Calculated properties

We ran r2SCAN+rVV10 on CsAsS2O8 (space group P1) and found that its enthalpy of formation is -1.5 eV/atom.